DFT results

Calculations on a neutral iron-on-aluminum antisite defect (Fe_{Al}) in L12 AlFe3 (32-atom cell) with GGA-PBEsol yield a density of states within about 0.4 eV of the Fermi level of 0.877 states/eV per atom, a spin polarisation near the Fermi level of -21.63 %, a net spin moment of the cell of 56.5 μB and a largest spin moment on one atom of 2.417 μB.
With PBEsol+D3(BJ), we obtain for lead substituting for indium (Pb_{In}) in orthorhombic InS (Pnnm, #58) (25% Pb) a calculated gap between filled and empty levels of 0.000 eV.
With GGA-PBEsol, we obtain for S substituting for N in ZrN (P-3m1) (1 in 18) a lattice constant a of 3.182 Å, a lattice constant c of 5.723 Å, a mean distance from the doped site to its 6 nearest neighbours of 2.474 Å and a change in volume per atom of 2.322 %.
Calculations on rhombohedral Sb2SSeTe (R3m, #160) with PBE+D3(BJ) yield a volume of 26.8 Å³ per atom.